First-principles data

Within r2SCAN + SOC, Y2Al3Si2 in C2/m (r2SCAN structure, axes b < c < a) is found to have a ρ×λ figure of merit (constant mean free path, from the isotropic average of the conductivity tensor) of 19.6 ×10⁻¹⁶ Ω m².

Within PBEsol, Au2HfAl in Fm-3m (r2SCAN structure) (remark: the lattice has imaginary phonons at 295 K in one or more functionals) is found to have a product of bulk resistivity and electron mean free path, ρ₀λ, for constant mean free path of 13.5 ×10⁻¹⁶ Ω m².

Within r2SCAN, Mo2OsB2 in Pnnm (r2SCAN structure, axes c < a < b) is found to have a (ρ₀λ)_a, constant mean free path of 17.6 ×10⁻¹⁶ Ω m², a resistivity–mean free path product for transport along b, constant-λ approximation of 12.5 ×10⁻¹⁶ Ω m², a ρ₀λ product along c (constant mean free path approximation) of 9.55 ×10⁻¹⁶ Ω m² and a ρ×λ figure of merit (constant mean free path, from the isotropic average of the conductivity tensor) of 12.4 ×10⁻¹⁶ Ω m².

tetragonal In<sub>4</sub>Sr in I4/mmm, tetragonal (r2SCAN lattice parameters and atomic positions) was studied in r2SCAN, where its (ρ₀λ)_a, constant mean free path equals 22.6 ×10⁻¹⁶ Ω m², its ρ₀λ product along c (constant mean free path approximation) equals 64.8 ×10⁻¹⁶ Ω m² and its ρ×λ figure of merit (constant mean free path, from the isotropic average of the conductivity tensor) equals 28.9 ×10⁻¹⁶ Ω m².

tetragonal InNi<sub>2</sub>La<sub>2</sub> in P4/mbm, tetragonal (r2SCAN lattice parameters and atomic positions) was studied in LAK, where its (ρ₀λ)_a, constant mean free path equals 17.9 ×10⁻¹⁶ Ω m², its ρ₀λ product along c (constant mean free path approximation) equals 13.4 ×10⁻¹⁶ Ω m² and its ρ×λ figure of merit (constant mean free path, from the isotropic average of the conductivity tensor) equals 16.1 ×10⁻¹⁶ Ω m².

cubic InY<sub>3</sub>C in Pm-3m, cubic (r2SCAN lattice parameters and atomic positions) was studied in r2SCAN (remark: its Fermi surface is small, so slight doping could change this greatly), where its product of bulk resistivity and electron mean free path, ρ₀λ, for constant mean free path equals 270 ×10⁻¹⁶ Ω m².

L21 SnCuRh<sub>2</sub> (r2SCAN lattice parameters and atomic positions) was studied in HSE06, where its product of bulk resistivity and electron mean free path, ρ₀λ, for constant mean free path equals 13.1 ×10⁻¹⁶ Ω m².

LaRhSi3 in I4mm (r2SCAN structure) was studied in r2SCAN + SOC, where its (ρ₀λ)_a, constant mean free path equals 16.7 ×10⁻¹⁶ Ω m², its ρ₀λ product along c (constant mean free path approximation) equals 18.4 ×10⁻¹⁶ Ω m² and its ρ×λ figure of merit (constant mean free path, from the isotropic average of the conductivity tensor) equals 17.2 ×10⁻¹⁶ Ω m².

Within HSE06, TlBi2 in P6/mmm (r2SCAN structure) (remark: without dispersion, so weakly bound layers or chains may lie too far apart; the lattice has imaginary phonons at 295 K in one or more functionals) is found to have a (ρ₀λ)_a, constant mean free path of 11.8 ×10⁻¹⁶ Ω m², a ρ₀λ product along c (constant mean free path approximation) of 8.60 ×10⁻¹⁶ Ω m² and a ρ×λ figure of merit (constant mean free path, from the isotropic average of the conductivity tensor) of 10.5 ×10⁻¹⁶ Ω m².

Lu3Ir3Ga8 in Immm (r2SCAN structure, axes a < b < c) was studied in r2SCAN + SOC, where its (ρ₀λ)_a, constant mean free path equals 16.8 ×10⁻¹⁶ Ω m², its resistivity–mean free path product for transport along b, constant-λ approximation equals 22.9 ×10⁻¹⁶ Ω m², its ρ₀λ product along c (constant mean free path approximation) equals 42.3 ×10⁻¹⁶ Ω m² and its ρ×λ figure of merit (constant mean free path, from the isotropic average of the conductivity tensor) equals 23.7 ×10⁻¹⁶ Ω m².

Within HSE06, hexagonal GaRhZr in P-62m, hexagonal (r2SCAN lattice parameters and atomic positions) is found to have a (ρ₀λ)_a, constant mean free path of 27.7 ×10⁻¹⁶ Ω m², a ρ₀λ product along c (constant mean free path approximation) of 10.7 ×10⁻¹⁶ Ω m² and a ρ×λ figure of merit (constant mean free path, from the isotropic average of the conductivity tensor) of 18.1 ×10⁻¹⁶ Ω m².

Within r2SCAN, cubic Ir<sub>4</sub>Ca<sub>3</sub>Ge<sub>4</sub> in I-43m, cubic (r2SCAN lattice parameters and atomic positions) is found to have a product of bulk resistivity and electron mean free path, ρ₀λ, for constant mean free path of 30.4 ×10⁻¹⁶ Ω m².

ScAgSn in P-62m (r2SCAN structure) was studied in r2SCAN, where its (ρ₀λ)_a, constant mean free path equals 93.8 ×10⁻¹⁶ Ω m², its ρ₀λ product along c (constant mean free path approximation) equals 43.9 ×10⁻¹⁶ Ω m² and its ρ×λ figure of merit (constant mean free path, from the isotropic average of the conductivity tensor) equals 68.0 ×10⁻¹⁶ Ω m².

hexagonal Zn<sub>5</sub>Ca in P6/mmm, hexagonal was studied in RPBE (remark: not checked against measurements), where its (ρ₀λ)_a, constant mean free path equals 12.8 ×10⁻¹⁶ Ω m², its ρ₀λ product along c (constant mean free path approximation) equals 10.9 ×10⁻¹⁶ Ω m² and its directionally averaged resistivity–mean free path product, constant-λ approximation equals 12.1 ×10⁻¹⁶ Ω m².

AlNb<sub>4</sub>C<sub>3</sub> MAX phase (r2SCAN lattice parameters and atomic positions) was studied in r2SCAN, where its (ρ₀λ)_a, constant mean free path equals 18.6 ×10⁻¹⁶ Ω m², its ρ₀λ product along c (constant mean free path approximation) equals 38.3 ×10⁻¹⁶ Ω m² and its ρ×λ figure of merit (constant mean free path, from the isotropic average of the conductivity tensor) equals 22.5 ×10⁻¹⁶ Ω m².

AuCd3 in P63cm (r2SCAN structure) was studied in r2SCAN, where its (ρ₀λ)_a, constant mean free path equals 14.7 ×10⁻¹⁶ Ω m², its ρ₀λ product along c (constant mean free path approximation) equals 19.1 ×10⁻¹⁶ Ω m² and its ρ×λ figure of merit (constant mean free path, from the isotropic average of the conductivity tensor) equals 15.9 ×10⁻¹⁶ Ω m².

orthorhombic Hg<sub>11</sub>K<sub>3</sub> in Immm, orthorhombic (structure optimized with r2SCAN, axes chosen so that c > b > a) was studied in r2SCAN + SOC, where its (ρ₀λ)_a, constant mean free path equals 27.0 ×10⁻¹⁶ Ω m², its resistivity–mean free path product for transport along b, constant-λ approximation equals 36.6 ×10⁻¹⁶ Ω m², its ρ₀λ product along c (constant mean free path approximation) equals 34.2 ×10⁻¹⁶ Ω m² and its ρ×λ figure of merit (constant mean free path, from the isotropic average of the conductivity tensor) equals 32.1 ×10⁻¹⁶ Ω m².

Within PBEsol, L10 CdPd (r2SCAN lattice parameters and atomic positions) is found to have a (ρ₀λ)_a, constant mean free path of 15.0 ×10⁻¹⁶ Ω m², a ρ₀λ product along c (constant mean free path approximation) of 8.44 ×10⁻¹⁶ Ω m² and a ρ×λ figure of merit (constant mean free path, from the isotropic average of the conductivity tensor) of 11.9 ×10⁻¹⁶ Ω m².

Within PBEsol, trigonal CuNiSb<sub>2</sub> in P-3m1, trigonal (r2SCAN lattice parameters and atomic positions) is found to have a (ρ₀λ)_a, constant mean free path of 9.97 ×10⁻¹⁶ Ω m², a ρ₀λ product along c (constant mean free path approximation) of 15.4 ×10⁻¹⁶ Ω m² and a ρ×λ figure of merit (constant mean free path, from the isotropic average of the conductivity tensor) of 11.3 ×10⁻¹⁶ Ω m².

Cu3Au-type InZr<sub>3</sub> (r2SCAN lattice parameters and atomic positions) was studied in HSE06, where its product of bulk resistivity and electron mean free path, ρ₀λ, for constant mean free path equals 14.9 ×10⁻¹⁶ Ω m².

Within LAK, hexagonal Hg<sub>3</sub>Sr in P6<sub>3</sub>/mmc, hexagonal (r2SCAN lattice parameters and atomic positions) is found to have a (ρ₀λ)_a, constant mean free path of 15.1 ×10⁻¹⁶ Ω m², a ρ₀λ product along c (constant mean free path approximation) of 11.2 ×10⁻¹⁶ Ω m² and a ρ×λ figure of merit (constant mean free path, from the isotropic average of the conductivity tensor) of 13.5 ×10⁻¹⁶ Ω m².

Within r2SCAN + SOC, cubic AlZr<sub>3</sub> in Pm-3m, cubic (remark: not checked against measurements) is found to have a product of bulk resistivity and electron mean free path, ρ₀λ, for constant mean free path of 14.6 ×10⁻¹⁶ Ω m².

Within HSE06, cubic In<sub>3</sub>Mg in Pm-3m, cubic (r2SCAN lattice parameters and atomic positions) is found to have a product of bulk resistivity and electron mean free path, ρ₀λ, for constant mean free path of 9.45 ×10⁻¹⁶ Ω m².

MnP-type PtSi (structure optimized with r2SCAN, axes chosen so that c > a > b) was studied in r2SCAN + SOC (remark: the lattice has imaginary phonons at 295 K in one or more functionals), where its (ρ₀λ)_a, constant mean free path equals 15.1 ×10⁻¹⁶ Ω m², its resistivity–mean free path product for transport along b, constant-λ approximation equals 18.4 ×10⁻¹⁶ Ω m², its ρ₀λ product along c (constant mean free path approximation) equals 18.9 ×10⁻¹⁶ Ω m² and its ρ×λ figure of merit (constant mean free path, from the isotropic average of the conductivity tensor) equals 17.3 ×10⁻¹⁶ Ω m².

Within LAK, monoclinic Bi<sub>8</sub>Pt<sub>5</sub>I<sub>3</sub> in C2/m, monoclinic (structure optimized with r2SCAN, axes chosen so that a > c > b) (remark: without dispersion, so weakly bound layers or chains may lie too far apart) is found to have a ρ×λ figure of merit (constant mean free path, from the isotropic average of the conductivity tensor) of 52.2 ×10⁻¹⁶ Ω m².

tetragonal Cu<sub>6</sub>TlS<sub>4</sub> in I4/mmm, tetragonal (r2SCAN lattice parameters and atomic positions) was studied in PBEsol, where its (ρ₀λ)_a, constant mean free path equals 26.4 ×10⁻¹⁶ Ω m², its ρ₀λ product along c (constant mean free path approximation) equals 118 ×10⁻¹⁶ Ω m² and its ρ×λ figure of merit (constant mean free path, from the isotropic average of the conductivity tensor) equals 35.6 ×10⁻¹⁶ Ω m².

LuTl3 in Pm-3m (r2SCAN structure) was studied in r2SCAN, where its product of bulk resistivity and electron mean free path, ρ₀λ, for constant mean free path equals 10.7 ×10⁻¹⁶ Ω m².

Within PBEsol, ThCr2Si2-type SrCo2Si2 in I4/mmm (r2SCAN structure) is found to have a (ρ₀λ)_a, constant mean free path of 19.9 ×10⁻¹⁶ Ω m², a ρ₀λ product along c (constant mean free path approximation) of 16.7 ×10⁻¹⁶ Ω m² and a ρ×λ figure of merit (constant mean free path, from the isotropic average of the conductivity tensor) of 18.7 ×10⁻¹⁶ Ω m².

C16 Zr2Ni in I4/mcm (r2SCAN structure) was studied in PBEsol, where its (ρ₀λ)_a, constant mean free path equals 12.8 ×10⁻¹⁶ Ω m², its ρ₀λ product along c (constant mean free path approximation) equals 15.2 ×10⁻¹⁶ Ω m² and its ρ×λ figure of merit (constant mean free path, from the isotropic average of the conductivity tensor) equals 13.5 ×10⁻¹⁶ Ω m².

LaGeI in P-3m1 (r2SCAN structure) was studied in PBEsol (remark: without dispersion, so weakly bound layers or chains may lie too far apart), where its (ρ₀λ)_a, constant mean free path equals 25.3 ×10⁻¹⁶ Ω m², its ρ₀λ product along c (constant mean free path approximation) equals 1420 ×10⁻¹⁶ Ω m² and its ρ×λ figure of merit (constant mean free path, from the isotropic average of the conductivity tensor) equals 37.6 ×10⁻¹⁶ Ω m².

hexagonal AlPtHf in P-62m, hexagonal (r2SCAN lattice parameters and atomic positions) was studied in LAK, where its (ρ₀λ)_a, constant mean free path equals 25.3 ×10⁻¹⁶ Ω m², its ρ₀λ product along c (constant mean free path approximation) equals 9.09 ×10⁻¹⁶ Ω m² and its ρ×λ figure of merit (constant mean free path, from the isotropic average of the conductivity tensor) equals 15.9 ×10⁻¹⁶ Ω m².

Within LAK, tetragonal Rh<sub>5</sub>Mg<sub>2</sub>GeB<sub>2</sub> in P4/mbm, tetragonal (r2SCAN lattice parameters and atomic positions) is found to have a (ρ₀λ)_a, constant mean free path of 36.2 ×10⁻¹⁶ Ω m², a ρ₀λ product along c (constant mean free path approximation) of 21.1 ×10⁻¹⁶ Ω m² and a ρ×λ figure of merit (constant mean free path, from the isotropic average of the conductivity tensor) of 29.2 ×10⁻¹⁶ Ω m².